Computed values

formula  theory  remark  reaction energy E_rxn, non-interacting separate adsorbates [eV]
the reaction CH3N(CH)CH3* → CH3N(C)CH3* + H* on Al/Rh-terminated RhAl(110)  RPBE//rev-vdW-DF2  not checked against measurements  -0.33
the reaction SiF3I* → SiF3* + I* on Si-terminated hexagonal MoSi2(10-11)  optB88-vdW//rev-vdW-DF2  not checked against measurements; the surface itself rearranges  -1.12